formula  space group  system  method  result
LaCuTeS  P2₁/c, #14  Cu vacancy, at the chemical potential limit most favorable to the defect  r²SCAN with HSE06 band edges  formation energy (E_F = E_g/2) 0.06 eV
ScS  P6₃/mmc, #194  (101̄0)-oriented surface, terminated by S (out of Sc₂S) over 2 Sc (out of Sc₂S) and 2 S  DFT-r2SCAN  work function Φ 3.1 eV
NdScSb  I4/mmm  (101) surface, ending in half a plane of Sc over Nd  r²SCAN+rVV10  work function Φ 3.0 eV
As2O5  P41212  (101) surface, ending in As over O and O  DFT-r2SCAN  azimuthally averaged tensile surface stress 0.3 N/m